Q: What does HSEsol give for Nb5W2Mo5 (C2/m, #12)?
A: The near-Fermi-level density of states (DOS, window half-width ≈ 0.4 eV) is 0.482 states/eV per atom.

Q: What does MGGAC give for neutral v_P (site 4 of 4) in InAl7P4As4 (Pm, #6) (32-atom simulation cell) (remark: doubtful)?
A: The net spin magnetization integrated over the cell is 0.333 μ_B and the maximum atom-resolved spin moment is 0.039 μ_B.

Task: estimate the N12 result for neutral Ni_Sb (4-fold site) in Sr2Ni4SnSb3 (P-4m2, #115) (30-atom simulation cell).
Answer: near-Fermi-level density of states (DOS, window half-width ≈ 0.4 eV) 0.679 states/eV per atom

Q: What does PBEsol give for the (100) surface of Pd4AgSn (C2/m) (8.4 Å film)?
A: The WF is 4.6 eV.

Task: estimate the HSE06 result for S_Cl (site 1 of 3) in CsAlCl4 (Pnma, #62) (substituted fraction x = 1/32).
Answer: calculated largest gap near E_F 3.242 eV, calculated energy gap between occupied and unoccupied states 2.229 eV, net spin magnetization integrated over the cell 1 μ_B and maximum atom-resolved spin moment 0.577 μ_B

Q: What does r²SCAN+rVV10+SOC give for ScCu9In2 (C2/m, #12)?
A: The near-Fermi-level density of states (DOS, window half-width ≈ 0.4 eV) is 0.461 states/eV per atom.

Q: What does GW (G₀W₀@HSE06) give for Cu2GaBS4 (Ama2, #40)?
A: The calculated VBM–CBM gap is 1.0 eV.

Q: What does r²SCAN+SOC give for RuAl6Si2(10-10) (P-62m, #189) (thickness t = 11.7 Å)?
A: The near-Fermi-level density of states (DOS, window half-width ≈ 0.2 eV) is 0.198 states/eV per atom.

Q: What does r2SCAN give for Ag2HgGeS2Te2 (C2, #5)?
A: The cell volume per atom is 27 A^3/atom.

Q: What does LDA give for the (10-10) surface of Ru2Ir (P-3m1) (4.7 Å film) (remark: doubtful)?
A: The near-Fermi-level density of states (DOS, window half-width ≈ 0.2 eV) is 1.331 states/eV per atom.

Q: What does r2SCAN give for IrBiO4(001) (P21/c, #14) (thickness t = 3.7 Å)?
A: The E_vac − E_VBM is 5.5 eV.

Q: What does LDA give for Zn substituting for Co in B2 CoAl (Pm-3m) (1 in 16) (remark: doubtful: it includes the strain energy of another functional's geometry)?
A: The energy of substitution is 1.8 eV.